- a 4-atom Zn cluster on α-cristobalite SiO2(101) with 2.4 OSiMe3 and 2.4 OH per nm², lowest form found, unreacted with the surface: rev-vdW-DF2 (remark: the same calculation in r2SCAN+rVV10 missed its lab check; an atom lies within the surface; may include a change of the surface itself; includes the cost of raising sunken adatoms to the surface) single-atom removal energy, referenced to an isolated adatom on the surface 0.24 eV